Crystal	Symmetry	Theory	Remark	Static dielectric constant ε0
Al2SnTe	I-42d	DFT (PBEsol)	doubtful	15.8
LiBaAlF6	P312	DFT (PBEsol)	-	8.0